First-principles data

At the HISS level, H_i near the SiO₂/4H-SiC interface, polar (0001) and (000-1) faces (7.0 Å into the 4H-SiC from interface 2, the C face, (000-1), of 4H-SiC against SiO2, bonded to 1 C + 1 Si at charge +1, bonded to 4 Si at charge -1) (remark: one site in one model; shallow levels aren't counted) shows a stable charge state at the VBM of 4H-SiC of 1 e and a lowest-formation-energy charge state at the 4H-SiC conduction band minimum of -1 e.